PET-OMat-S (machine-learned potential) run on Ta3Co7FeAl [No. 156] finished: enthalpy of formation = -0.26 eV per atom
PBEsol run on CsCuBr3 [No. 139] finished: enthalpy of formation = -1.08 eV per atom
r2SCAN run on AgPd2Zn [No. 225] finished: enthalpy of formation = -0.33 eV per atom
LDA run on Pb2MoO4 [No. 139] (remark: doubtful: it includes the strain energy of another functional's geometry) finished: enthalpy of formation = -1.72 eV per atom